Computed values

[HSE03] SrPd2Al intermetallic (space group Pmmn): mean density of states in a window of roughly ±0.2 eV centred on E_F = 0.287 states/eV per atom
[hybrid DFT (HSE06)] Ba2MgAu (space group P4/mmm), (110) surface, 11.4 Å film: mean density of states in a window of roughly ±0.2 eV centred on E_F = 0.855 states/eV per atom
[hybrid DFT (HSE06)] ordered Sc0.25In0.5Al0.25N (space group P2/m), neutral In vacancy defect (Vac_In) (site 1 of 2), cell size N_atoms = 32 (remark: doubtful: the moment doesn't fit the electron count, so bands are partly filled on this k-mesh): computed largest eigenvalue gap in the neighborhood of the Fermi level = 1.635 eV, computed ε(lowest unoccupied) − ε(highest occupied) = 0.000 eV, total spin magnetic moment of the cell = 2.25 μB, largest atomic spin magnetic moment = 0.297 μB
[hybrid DFT (HSE06)] BaAgF5 (space group P-1), (100) surface, 8.3 Å film: EA = 5.15 eV